{"formula": "monoclinic TiGeN2O", "sg": "Cc", "xc": "DFT (PBEsol)", "computed band gap [eV]": 2.60}
{"formula": "monoclinic PtSTe(001)", "sg": "P2_1/m", "case": "13.4 Å thick", "xc": "HSE12+SOC", "computed band gap [eV]": 0.00}
{"formula": "rhombohedral rubidium hydrosulfide (RbHS)", "sg": "R3m", "case": "(11-20) slab, 10.3 Å thick", "xc": "HSE06 hybrid DFT", "computed band gap [eV]": 3.92}
{"formula": "BaIn4Sb2", "sg": "C2/m", "case": "(010) surface, 12.7 Å film", "xc": "HISS", "computed band gap [eV]": 0.00}
{"formula": "monoclinic Ga2S2Te(010)", "sg": "Cc", "case": "13.9 Å thick", "xc": "r2SCAN+D4", "computed band gap [eV]": 1.31}
{"formula": "trigonal CdGeTeO6", "sg": "P312", "xc": "HSE06 hybrid DFT", "computed band gap [eV]": 3.87}
{"formula": "cubic Fe12Co3Ni", "sg": "Pm-3m", "xc": "HSE06 hybrid DFT", "computed band gap [eV]": 0.00}
{"formula": "tetragonal Pd5Au2Te(100)", "sg": "I4/mmm", "case": "10.2 Å thick", "xc": "r2SCAN meta-GGA", "computed band gap [eV]": 0.00}
{"formula": "Mn3Fe", "case": "(0001)-oriented film, ~12 Å thick ({0001} of the parent hexagonal lattice)", "xc": "mBEEF", "computed band gap [eV]": 0.00}
{"formula": "tetragonal TiTaWAl(110)", "sg": "P4mm", "case": "4.6 Å thick", "xc": "r2SCAN meta-GGA", "computed band gap [eV]": 0.00}
{"formula": "tetragonal YMn2Ga4(101)", "sg": "I4/mmm", "case": "8.0 Å thick", "xc": "HSEsol", "computed band gap [eV]": 0.00}
{"formula": "hexagonal Hf3Nb3CoSb2", "sg": "P-62m", "xc": "DFT (PBEsol)", "computed band gap [eV]": 0.00}
{"formula": "monoclinic alumina (Al2O3)", "sg": "P2_1/c", "case": "(001) slab, 7.5 Å thick", "xc": "HSE12s", "computed band gap [eV]": 4.54, "experiment": "bulk Al2O3 (hR10, R-3c): band gap 8.7 eV (ceramic, >99% purity)"}
{"formula": "hexagonal Mg2Ga(10-11)", "sg": "P6_3/mmc", "case": "10.6 Å thick", "xc": "HSE06 hybrid DFT", "computed band gap [eV]": 0.00}
{"formula": "orthorhombic Ga2AlSb3(100)", "sg": "Cmc2_1", "case": "6.5 Å thick", "xc": "HSEsol", "computed band gap [eV]": 1.15}
{"formula": "tetragonal LaRuSn3(100)", "sg": "I4mm", "case": "4.7 Å thick", "xc": "r2SCAN meta-GGA", "computed band gap [eV]": 0.00, "experiment": "bulk LaRuSn3 (Pr3Rh4Sn13 type, Pm-3n): band gap 0 eV (a metal, no gap)"}